L12 Fe3Ni (111) surface, 6.0 Å film
functional: GGA-PBE
remark: doubtful: it includes the strain energy of another functional's geometry
γ_surf: 2.10 J/m^2

IrAuIn4 (11-20) surface (R-3m), 4.6 Å film
functional: PET-MAD-S 1.6 (machine-learned potential)
γ_surf: 0.90 J/m^2

W2Mo (110) surface (Cmme), 5.1 Å film
functional: GGA-PBE
remark: doubtful: it includes the strain energy of another functional's geometry
γ_surf: 3.22 J/m^2

VTaC2 (P4/mmm), (110) surface, 8.6 Å film
functional: WC
remark: doubtful: it includes the strain energy of another functional's geometry
γ_surf: 1.59 J/m^2